With B2GP-PLYP-D3(BJ)//ωB97X-D3(BJ), we obtain for the gas-phase dissociation GaMe(tBu) → GaMe + tBu (remark: not checked against measurements) a bond dissociation energy (BDE) at 0 K of 1.00 eV. Calculations on cleavage of the Mo(CO)2–C2H4 bond in gas-phase Mo(C2H4)(CO)2 with r2SCAN-D4//ωB97X-D3(BJ) (remark: not checked against measurements; a ground state's spin is unsure) yield a bond dissociation energy (BDE) at 0 K of 1.99 eV. With B2GP-PLYP-D3(BJ)//ωB97X-D3(BJ), we obtain for the gas-phase dissociation W(CO)5(NH3) → W(CO)5 + NH3 (remark: not checked against measurements) a bond dissociation energy (BDE) at 0 K of 1.51 eV. With PBE0-D3(BJ)//ωB97X-D3(BJ), we obtain for the gas-phase dissociation PCl2(NEtMe) → PCl2 + NEtMe (remark: not checked against measurements) a bond dissociation energy (BDE) at 0 K of 2.94 eV. Calculations on cleavage of the SiHBrI–F bond in gas-phase SiHFBrI with B2GP-PLYP-D3(BJ)//ωB97X-D3(BJ) (remark: not checked against measurements) yield a bond dissociation energy (BDE) at 0 K of 6.33 eV. With CCSD(T)//ωB97X-D3(BJ), we obtain for the gas-phase dissociation BH2(NHMe) → BH(NHMe) + H (remark: not checked against measurements) a bond dissociation energy (BDE) at 0 K of 4.52 eV. Calculations on cleavage of the HfCl4–PH3 bond in gas-phase HfCl4(PH3) with B2GP-PLYP-D3(BJ)//ωB97X-D3(BJ) (remark: not checked against measurements) yield a bond dissociation energy (BDE) at 0 K of 0.52 eV. With PBE0-D3(BJ)//ωB97X-D3(BJ), we obtain for the gas-phase dissociation dioxane → C4H7O2 (SMILES [CH]1COCCO1) + H (parent molecule: 1,4-dioxane) (remark: not checked against measurements) a bond dissociation energy (BDE) at 0 K of 3.92 eV. Calculations on the gas-phase dissociation GeMe3(NMe2) → GeMe2(NMe2) + CH3 with PBE0-D3(BJ)//ωB97X-D3(BJ) (remark: not checked against measurements) yield a bond dissociation energy (BDE) at 0 K of 3.17 eV. Calculations on the gas-phase dissociation Cu(NMe2)2 → Cu(NMe2) + NMe2 with ωB97M-V//ωB97X-D3(BJ) (remark: not checked against measurements) yield a bond dissociation energy (BDE) at 0 K of 2.45 eV. Calculations on the gas-phase dissociation AlMe2(OAc) → AlMe(OAc) + CH3 with B2GP-PLYP-D3(BJ)//ωB97X-D3(BJ) (remark: not checked against measurements) yield a bond dissociation energy (BDE) at 0 K of 3.63 eV. With CCSD(T)//ωB97X-D3(BJ), we obtain for the gas-phase dissociation AlMe2(NEtMe) → AlMe2 + NEtMe (remark: not checked against measurements) a bond dissociation energy (BDE) at 0 K of 4.13 eV. Calculations on the gas-phase dissociation NEtMe → MeN=CH2 + CH3 (parent molecule: ethylmethylaminyl radical) with PBE0-D3(BJ)//ωB97X-D3(BJ) (remark: not checked against measurements) yield a bond dissociation energy (BDE) at 0 K of 1.18 eV. With PBE0-D3(BJ)//ωB97X-D3(BJ), we obtain for the gas-phase dissociation HfCpH → HfH + Cp (remark: not checked against measurements; a ground state's spin is unsure; a structure keeps a stray imaginary mode) a bond dissociation energy (BDE) at 0 K of 4.62 eV. With ωB97M-V//ωB97X-D3(BJ), we obtain for cleavage of the ZnCl–NiPr2 bond in gas-phase ZnCl(NiPr2) (remark: not checked against measurements) a bond dissociation energy (BDE) at 0 K of 3.03 eV. With PBE0-D3(BJ)//ωB97X-D3(BJ), we obtain for the gas-phase dissociation Ti(OMe)4(OH2) → Ti(OMe)3(OH2) + OCH3 (remark: not checked against measurements) a bond dissociation energy (BDE) at 0 K of 3.72 eV.